First-principles data

When strontium boride (SrB₆) (Pm3̄m, #221) (-0.75% uniaxial strain along [110]) is calculated with r2SCAN, the atomic volume is 10.5 Å^3/atom.
When Al₄N₂PSb (Amm2, #38) is calculated with PBEsol, the electronic DOS in a window of about ±0.2 eV centered on the Fermi energy is 0.260 states/eV per atom.